O vacancy with added S near the amorphous HfO2/amorphous InGaZn4O7 interface, 0.6 Å from interface 1 on the amorphous InGaZn4O7 side
functional: HISS
remark: one site in one model; one charge is only metastable; the glass itself may hold the carrier; includes a wider rearrangement of the stack; the same calculation in HSE06 missed its lab check
transition level above valence band of amorphous InGaZn4O7 (+4/+3): 3.67 eV
transition level above valence band of amorphous InGaZn4O7 (+2/+1): 3.63 eV

interstitial O near the interface of amorphous Al2O3 on amorphous InGaZn4O7, 5.4 Å into the amorphous Al2O3 from interface 2, bonded to 1 O at charge +2, bonded to 4 Al at charge -2
functional: HISS
remark: one site in one model; one charge is only metastable; the glass itself may hold the carrier; the defect moves or rebonds away from this site; its depth differs with its charge; the same calculation in HSE06 missed its lab check
transition level above valence band of amorphous InGaZn4O7 (0/-1): 3.47 eV